Computed values

[r²SCAN ΔSCF on r²SCAN+rVV10 geometries] amorphous HfO₂ bearing 6.7 fluorine atoms per square nanometer, F atom (bonded to W, and to Hf of the surface; one of 3 alike) of intact adsorbed WF6, 0.84 nm⁻² coverage (remark: its lab check passed, but had no case like this; one small patch, and a learned potential made the glass; the surface is metastable, as it has a lower form; a bond of the surface opens): binding energy Eb of the fluorine 1s level with respect to the vacuum level of the surface without adsorbates (calibrated to one measured line) = 690.91 eV